First-principles data

Calculations on the reaction Hf-O + HCl → Hf-Cl + H-O of one molecule with one Hf-O bond in a-Hf2Si2O5N2 (at one 2.02 Å bond picked for a low transition state, with the attacked Hf bonded to 3 O and 2 N, and the leaving O to 1 Si and 1 Hf at an angle of 104° to the bond) with PBE0-D3(BJ) on r2SCAN+rVV10 geometries (remark: the same calculation in r2SCAN+rVV10 missed its lab check on reaction energies; a learned potential made the glass; the search is unsure in glasses with a metal; the attacked bond doesn't fully break) yield a reaction energy ΔE referenced to the isolated molecule and the bare glass, negative if favorable of 0.04 eV.